DFT results

At the harmonic transition-state theory on optB88-vdW//rev-vdW-DF2 level, the splitting of adsorbed SiH2I2 into adsorbed SiH2I and one I adatom on the Si-terminated (112) face of tetragonal MoSi2 precovered with iodine at an areal density of 5.6 atoms/nm² (1.24 nm² cell) (remark: the same calculation in rev-vdW-DF2 missed its lab check on clean surfaces' barriers; the barrier may be far too high, as the path may not begin at the reactant's lowest pose; the surface itself rearranges; the layer rearranges into a higher form than its reference, and a lower one may exist; the search may have missed a lower arrangement of the layer) shows a log10 of the reactive uptake coefficient at 300 °C, excluding site blocking by the layer of -11.5.
At the harmonic transition-state theory on r2SCAN+rVV10//rev-vdW-DF2 level, the reaction HI* → H* + I* on Ni-terminated δ-Ni2Si(100) (axes b < a < c) precovered with 6.7 I per nm² (1.05 nm² cell) (remark: the same calculation in rev-vdW-DF2 missed its lab check on clean surfaces' barriers; the barrier may be too high, as the path starts above the reactants' lowest state; any barrier to entering the layer is left out; the saddle is mainly another motion than the bond's breaking) shows a log10 of the reactive uptake coefficient at 300 °C, excluding site blocking by the layer of -0.2.
At the harmonic transition-state theory on r2SCAN+rVV10//rev-vdW-DF2 level, the reaction Ni(acac)2* → Ni(acac)* + acac* on Al/Ni-terminated NiAl(110) precovered with 21.9 Ni per nm² (1.64 nm² cell, acac: acetylacetonate) (remark: the same calculation in rev-vdW-DF2 missed its lab check on clean surfaces' barriers; may include the slab's own magnetism; only an estimate, as no saddle converged; may be too fast, as any rise to the separated fragments isn't counted) shows a log10 of the reactive sticking coefficient at 300 °C of 0.0.
At the harmonic transition-state theory on r2SCAN+rVV10//rev-vdW-DF2 level, the reaction Rh(CH2CHCHCH2)(Cp)* → Rh(CH2CHCHCH)(Cp)* + H* on Rh(111) precovered with 1.9 (Cp) per nm² (1.57 nm² cell) (remark: the same calculation in rev-vdW-DF2 missed its lab check on clean surfaces' barriers; the slab's lower magnetic state isn't used; may be too fast, as any rise to the separated fragments isn't counted) shows a log10 of the reactive uptake coefficient at 300 °C, excluding site blocking by the layer of 0.0.
At the harmonic transition-state theory on r2SCAN+rVV10//rev-vdW-DF2 level, Si2H6(ads) → SiH3SiH2(ads) + H(ads) on Mo(321) at a Si precoverage of 5.4 nm⁻² (1.11 nm² cell) (remark: the same calculation in rev-vdW-DF2 missed its lab check on clean surfaces' barriers) shows a log10 of the reactive sticking coefficient at 300 °C of 0.0.
According to harmonic transition-state theory on rev-vdW-DF2, NbF5* → NbF4* + F* on H-precovered, Si-terminated NbSi2(10-12) (9.8 H/nm²) (1.53 nm² cell) (remark: this method missed its lab check on clean surfaces' barriers; the layer rearranges into a higher form than its reference, and a lower one may exist; may be too fast, as any rise to the separated fragments isn't counted) has a log10 of the reactive uptake coefficient at 300 °C, excluding site blocking by the layer of -4.1.
At the harmonic transition-state theory on optB88-vdW//rev-vdW-DF2 level, ScBr3* → ScBr2* + Br* on Al/Sc-terminated Al3Sc(111) with 3.4 preadsorbed CH3CH(CH2)CH3 per nm² (1.16 nm² cell) (remark: the same calculation in rev-vdW-DF2 missed its lab check on clean surfaces' barriers; the barrier may be too high, as the path starts above the reactants' lowest state; the saddle has no imaginary mode on a rigid slab; the layer rearranges into a higher form than its reference, and a lower one may exist; any barrier to entering the layer is left out; may be too fast, as any rise to the separated fragments isn't counted) shows a log10 of the reactive uptake coefficient at 300 °C, excluding site blocking by the layer of 0.0.
At the harmonic transition-state theory on RPBE//rev-vdW-DF2 level, the reaction SiH3Cl* → SiH2Cl* + H* on Si-terminated C54-TiSi2(111) precovered with 3.9 (Cp) per nm² (1.82 nm² cell) (remark: the layer has a lower arrangement that the search missed; the barrier may be too high, as the path starts above the reactants' lowest state; the path may rise further; only an estimate, as no saddle converged) shows a log10 of the reactive uptake coefficient at 300 °C, excluding site blocking by the layer of -16.0.
According to harmonic transition-state theory on r2SCAN+rVV10//rev-vdW-DF2, Ir(acac)(CO)2* → Ir(acac)(CO)* + CO* on Ir(211) (Al precoverage 4.4 nm⁻²) (1.82 nm² cell, acac: acetylacetonate) (remark: the same calculation in rev-vdW-DF2 missed its lab check on clean surfaces' barriers; only an estimate, as no saddle converged; may be too fast, as any rise to the separated fragments isn't counted) has a log10 of the reactive sticking coefficient at 300 °C of 0.0.
At the harmonic transition-state theory on r2SCAN+rVV10//rev-vdW-DF2 level, the reaction HI* → H* + I* on Ru/Si-terminated CsCl-type RuSi(110) precovered with 5.1 I per nm² (0.97 nm² cell) (remark: the same calculation in rev-vdW-DF2 missed its lab check on clean surfaces' barriers; any barrier to entering the layer is left out) shows a log10 of the reactive uptake coefficient at 300 °C, excluding site blocking by the layer of -0.3.
At the harmonic transition-state theory on r2SCAN+rVV10//rev-vdW-DF2 level, (CH3)3CNH2(ads) → CH3C(CH2)(CH3)NH2(ads) + H(ads) on Ru(0001) at a Cl precoverage of 5.9 nm⁻² (1.02 nm² cell) (remark: the same calculation in rev-vdW-DF2 missed its lab check on clean surfaces' barriers; any barrier to entering the layer is left out; may be too fast, as any rise to the separated fragments isn't counted) shows a log10 of the reactive uptake coefficient at 300 °C, excluding site blocking by the layer of -0.5.
According to harmonic transition-state theory on RPBE//rev-vdW-DF2, the elementary step Al(C2H5)3* ⟶ Al(C2H5)2* + C2H5* on RuAl(100) (Al termination) precovered with 7.4 CO/nm² (1.07 nm² cell) (remark: the barrier may be too high, as the path starts above the reactants' lowest state; the surface itself rearranges; the layer rearranges into a higher form than its reference, and a lower one may exist; any barrier to entering the layer is left out; an earlier saddle may be higher; may be too fast, as any rise to the separated fragments isn't counted) has a log10 of the reactive uptake coefficient at 300 °C, excluding site blocking by the layer of -30.3.